Calculated properties

## gaseous IrCp(CNMe), name: (cyclopentadienyl)(methyl isocyanide)iridium
ωB97M-V//ωB97X-D3(BJ) results
remark: a ground state's spin is unsure
energy of the relaxed cation relative to the cation at the neutral geometry: -0.30 eV
ΔE for anion relaxation from the neutral equilibrium structure: -0.76 eV

## Mo-site Zn in free-standing 2H-MoS$_2$ single layer
DFT-HSE06 results
maximum stable defect charge q$_{max}$: 1 e
q$_{min}$ (stable charge states): -1 e